Simulation summary

Task: estimate the r2SCAN result for a defect pair of a gallium antisite on the zinc site and a vacancy on the oxygen sublattice (Ga_Zn–V_O) in IGZO in P2/m, monoclinic (ordered cation arrangement, O site bonded to 3 In and 1 Zn at 2.12 Å on average, net magnetization 0 μB (q = +3), 1 μB (q = +2)) (remark: one charge is never the lowest (negative U); the pair isn't bound at some charges; this method missed its lab check).
Answer: (+2/+3) thermodynamic transition level above the valence band edge 1.39 eV and (+2/+3) thermodynamic transition level below the conduction band edge 0.40 eV

Q: What does rev-vdW-DF2 on r2SCAN+rVV10 geometries give for the reaction Si-C + NH3 → Si-NH2 + H-C of one molecule with one Si-C bond in amorphous SiCN:H dielectric whose H atomic fraction is 39% (represented by Si36N22C28H54) (one representative bond, r = 1.85 Å, attacked atom Si (neighbors H ×1, N ×1, C ×2), leaving atom C (neighbors H ×1, Si ×3, angles to the bond 106°/110°/116°)) (remark: not checked against measurements; the glass is a bond-switching model)?
A: The E(pre-reaction complex) − E(empty glass) − E(free molecule) is -0.31 eV.

Task: estimate the CCSD(T)//ωB97X-D3(BJ) result for gaseous Al(O2CH) (name: (formato)aluminium) (remark: not checked against measurements).
Answer: IP_vert 8.63 eV and adiabatic IE 8.30 eV

Task: estimate the r2SCAN+rVV10 with PBEsol's Born charges and ε∞ result for rutile TiO2 with 2 Y for Ti and 1 W for Ti in 8 formula units (lowest arrangement found, stress-free, space group Imm2, the ideal rutile cell's axes a ≤ b, single domain at 0 K and fixed strain) (remark: this method missed its lab check; the cell is polar, so this may be a frozen ferroelectric's response; undoped rutile TiO2 comes out much too soft).
Answer: dielectric constant along b between fields of ±1 MV/cm 47.6, induced dipole moment per unit volume along b at 1 MV/cm (dielectrically stiffer sense) 4.09 μC/cm2, stored energy density ∫E dP from 0 to 1 MV/cm along b, on the stiffer side of the P–E curve 2.00 J/cm³, ΔP_b from 0 to 1 MV/cm (E ∥ b, softer sense) 4.17 μC/cm2 and energy storage density at 1 MV/cm along b, in the softer direction 2.05 J/cm³

Task: estimate the RPBE on r2SCAN+rVV10 geometries result for one Ru atom on free-standing monolayer h-BN with a four-atom hole (one N and its three neighbours) (remark: the same calculation in r2SCAN+rVV10 missed its lab check).
Answer: E_ads at the most favorable site, referenced to the isolated atom, positive for binding 6.62 eV and energy of the most strongly bound site measured from the adatom state on the pristine sheet -6.27 eV

Task: estimate the PBE0-D3(BJ)//ωB97X-D3(BJ) result for the gas-phase dissociative ionization e⁻ + WF2Cl2 → WFCl2 + F⁺ + 2 e⁻ (remark: not checked against measurements).
Answer: thermodynamic threshold (T = 0 K) 22.35 eV

Q: What does harmonic transition-state theory on rev-vdW-DF2 give for SiO(ads) → O(ads) + Si(ads) on γ-TiAl(110) (Al-terminated) (remark: this method missed its lab check on barriers; the saddle has no imaginary mode on a rigid slab)?
A: The log10 k_f(200 °C) in s⁻¹ is 12.5, the log10 k_f(300 °C) in s⁻¹ is 12.6, the log10 k_f(400 °C) in s⁻¹ is 12.6, the lg(k_rev/s⁻¹) at 300 °C, site-normalised, unit coverages is 7.3 and the log10 of the reactive sticking probability at 300 °C is 0.0.

Q: What does rev-vdW-DF2 give for cyclo[CH(SiH3)CHCHCHCH] on Si-terminated IrSi(011) (axes b < a < c) (remark: this method missed its lab check on binding energies; some starts fell apart, so it may be short-lived)?
A: The ΔG_ads (harmonic approximation, 200 °C, 10 Pa) is -0.24 eV, the ΔG_ads (harmonic approximation, 300 °C, 10 Pa) is 0.05 eV and the ΔG_ads (harmonic approximation, 400 °C, 10 Pa) is 0.35 eV.

Task: estimate the r2SCAN+rVV10//rev-vdW-DF2 result for CHC(CF3)O* dissociation to CC(CF3)O* + H* at the (111) surface of iridium (remark: not checked against measurements).
Answer: energy of reaction with all species adsorbed separately -0.02 eV

Task: estimate the HSE06 result for rhodium replacing silicon (Rh_Si) in zinc-blende GeSi.
Answer: nearest-neighbour distance d_NN of Rh (neighbour: Ge), charge +1 2.41 Å, Rh dopant offset from the lattice site at q = +1 0.09 Å, nearest-neighbour distance d_NN of Rh (neighbour: Ge), charge 0 2.38 Å, Rh dopant offset from the lattice site at q = 0 0.07 Å, nearest-neighbour distance d_NN of Rh (neighbour: Ge), charge -1 2.32 Å and Rh dopant offset from the lattice site at q = -1 0.31 Å

Q: What does rev-vdW-DF2//r2SCAN+rVV10 give for the reaction [C6H4N3]* + HfCl4 → Cl* + [C6H4N3]HfCl3 at a full inhibitor layer of benzotriazole (bound by benzotriazole + NH2* → C6H4N3* + NH3; 3.4 per nm²), less one molecule per cell, on amorphous Si3N4 with 4.3×10¹⁴ cm⁻² NH2 and 4.3×10¹⁴ cm⁻² NH (simulation cell cross-section 1.16 nm²) (remark: not checked against measurements; an unconfirmed saddle; its edge-sharing tetrahedra may be unusually reactive; one patch of a glass that a learned potential made; the slab has a lower form)?
A: The apparent activation energy relative to the separated reactants is -0.36 eV and the activation barrier relative to the adsorbed state is 0.71 eV.

Task: estimate the rev-vdW-DF2 result for the transition state for diffusion of F into the Si-terminated C54-TiSi2(111) surface (axes a < b < c, the most weakly bound atom of an adsorbed layer of 4.4 F atoms/nm² (3 per cell), with the others left on the surface, between its most stable site on the surface and that up to 2.15 Å deep) (remark: the clean surface is partly reconstructed; the saddle leads to a state with another adatom moved).
Answer: ν_⊥(F) (lower of two modes perpendicular to the path, fixed host) 317 cm⁻¹ and ν_⊥(F) (higher of two modes perpendicular to the path, fixed host) 455 cm⁻¹